Computed values

HSE06-D3(BJ)//r2SCAN+rVV10 gives the etch step (*O)Si(CH3)3 + HF(g) + NH3(g) → (*O)SiF(CH3)2 + CH4(g) + NH3(g) (HF replacing CH3, with NH3 as the proton's relay) on TMS-capped α-cristobalite SiO$_{2}$(101) (2.4 OTMS/nm², 2.4 OH/nm²) (1.63 nm^2 surface supercell) (remark: not checked against measurements) a joint adsorption energy of both molecules prior to reaction, with negative values for bound states of -1.42 eV, a reaction energy at infinite separation of both reactants and products of -1.71 eV, an E$_{rxn}$ at the best site found, isolated reactants to isolated products of -1.88 eV and a reaction energy from the separated reactants to the adsorbed products, before desorption of -2.37 eV.
DFT-LDA gives Ti substituting for Al at the Σ5 (210)[001] symmetric tilt grain boundary in L12 Al$_{3}$Sc (boundary loaded with 0.89 solute atoms per nm²) (remark: the functionals differ on the solute's moment) a magnetic moment of the Ti solute of 0.00 μ_B.
LC-ωPBE-D3(BJ)/SMD//B3LYP-D4 predicts that Si-Si oxidation by HO$_{2}$⁻(aq) at SiF$_{2}$-Si (edge of H-passivated Si10 cage, Si(100) cluster model) (1 M etchant, +3 explicit H2O, multi-step oxidation) (remark: this method missed its lab check; rough, as its top isn't a saddle) has a ΔG‡ at 25 °C (maximum rise in G from the reactants or any prior minimum) of 42.7 kJ mol⁻¹ and a log10 of the per-bond transition state theory rate in s⁻¹ at 25 °C in 1 M etchant of 5.3.
r2SCAN-D4/SMD//B3LYP-D4 predicts that the aqueous cleavage of the Si-N bond of Si(NH2)3-NHSi(NH2)3 (a cluster model of silicon nitride) by H3PO4 (3 further explicit waters, etchant at 1 mol/L, associative path) (remark: this method missed its lab check) has a Gibbs free energy of the product complex relative to the separated reactants at 25 °C of -125.4 kJ mol⁻¹.
r2SCAN meta-GGA gives monoclinic ZrO$_{2}$ of space group P21/c doped with Y (6.25% of cation sites) and Ga (6.25% of cation sites), compensated by vacancies on 3.12% of O sites (fully relaxed Zr$_{28}$Y$_{2}$Ga$_{2}$O$_{62}$ supercell, one special quasi-random structure) (remark: not checked against measurements) a shortest pseudocubic lattice parameter of 5.183 Å, a pseudocubic lattice parameter b$_{pc}$, with a$_{pc}$ ≤ b$_{pc}$ ≤ c$_{pc}$ of 5.215 Å and a longest edge of the pseudocubic cell of 5.321 Å.
PBE0-D3(BJ)//ωB97X-D3(BJ) predicts that the gas-phase dissociative electron attachment e⁻ + MoCl3(NEtMe) → MoCl2(NEtMe) + Cl⁻ (remark: not checked against measurements) has a reaction threshold energy from thermochemistry at 0 K of -0.08 eV.
rev-vdW-DF2 predicts that CH$_{4}$ adsorbate on the silicon-terminated (112) face of tetragonal-phase MoSi$_{2}$ has a zero-point energy change on adsorption (ΔZPE) of 0.02 eV, a Bader net charge Q$_{ads}$ of -0.02 e, a work function change upon adsorption at one adsorbate per 1.24 nm² of -0.02 eV and a largest harmonic frequency of the adsorbed species of 3054 1/cm.
PBEsol ΔSCF on r2SCAN+rVV10 geometries predicts that a surface Ru atom (bonded to H, 6 Al and 4 Ru, and to Si of the adsorbate; 0.1 Å above the adsorbate-free surface's top heavy atom; one of 2 alike) beside reacted SiH3(NEt2) (split into C4H11NSi (on Al and Ru) and 2 × H (on Ru)) on clean RuAl(110) (surface concentration Γ = 1.00 nm⁻²) (remark: its lab check passed, but had no case like this; other products may be lower) has a XPS chemical shift of Ru 3d5/2 from the substrate component of 0.24 eV.
optB88-vdW//r2SCAN+rVV10 predicts that the reaction [S]* + Mo(CO)6 → [S]Mo(CO)5* + CO at a full inhibitor layer of benzenethiol (bound by PhSH → C6H5* + S* + ½ H2; 2.0 per nm²) on bare W(110) (1.48 nm² cell) (remark: not checked against measurements; from a constrained structure, not a true saddle) has a transition-state energy relative to the separated reactants of -0.46 eV and a transition-state energy relative to the adsorbed state of 0.18 eV.
r2SCAN meta-GGA gives the Σ29 (520)[001] symmetric tilt grain boundary in diamond-cubic Si (remark: not checked against measurements) a separation work of 2.72 J/m2.
ωB97M-V//ωB97X-D3(BJ) gives the gas-phase dissociation Ir(iPr-amd)⁻ (rearranged) → Ir + iPr-amd⁻ (iPr-amd: N,N'-diisopropylacetamidinato) (remark: not checked against measurements; includes a large, rough spin-orbit shift; a ground state's spin is unsure) a ΔE of dissociation at 0 K of 1.96 eV.
r2SCAN meta-GGA predicts that interstitial Na at the I1 stacking fault on (0001) in ZnO [P63mc] (charge +1) (remark: not checked against measurements) has a minimum segregation energy over sites in the planar fault, for the side of the polar fault on which the defect has the lower energy, negative if bound to the fault of 0.676 eV and a dopant segregation energy at the most favorable site near the fault, taken from the side of the polar fault with the lower dopant energy, negative values meaning segregation is favored of 0.003 eV.
DFT (PBEsol) gives As$_{\mathrm{N}}$ in c-BN (charge state q = 0) a nearest-neighbor As–B distance (4 B atoms) of 1.82 Å and a stretching force constant between arsenic and each of its 4 nearest boron atoms of 26.1 eV/Å².
DFT (PBEsol) predicts that zinc blende AlN with La on 25% of the cation sites (stress-free, one quasi-random Al36La12N48 cell) (remark: not checked against measurements) has an energy relative to the wurtzite-type (B4) structure of -82.0 meV per formula unit.
harmonic transition-state theory on optB88-vdW//rev-vdW-DF2 gives CHCHCHC(C)C* → CHCHCH* + CCC* on Ni/Si-terminated NiSi(111) (remark: the same calculation in rev-vdW-DF2 missed its lab check on barriers) a log10 k$_{fwd}$ (s⁻¹) at 200 °C of 4.6, a log10 k$_{fwd}$ (s⁻¹) at 300 °C of 6.1, a log10 k$_{fwd}$ (s⁻¹) at 400 °C of 7.2 and a log10 of the reverse reaction rate per site in s⁻¹ at unit coverages and 300 °C of 0.7.
one-shot HSE06 on r2SCAN+rVV10 orbitals and geometries predicts that a freestanding (11-20)-oriented film of wurtzite GaN (P63mc, 3 cation layers thick) (clean surface) (remark: not checked against measurements; the k-mesh can miss a band edge) has an average ionization potential of the two surfaces of 6.39 eV, a mean of the top- and bottom-surface EAs of 3.93 eV and a calculated band-gap energy (counting any surface states) of 2.5 eV.